DFT results

Compound; Space group; Case; Method; Remark; Cell spin magnetic moment [μ_B]; Largest on-site spin moment [μ_B]
Ba3SiO5; P-43m; Sb substituting for Si, 1 in 4; r²SCAN+D4; -; 1; 0.143
Sr₃Ga₃N₅; P1̄; neutral gallium vacancy defect (Vac_Ga) (site 1 of 3), cell size N_atoms = 44; DFT (PBEsol); doubtful: the moment doesn't fit the electron count, so bands are partly filled on this k-mesh; 2.856; 0.523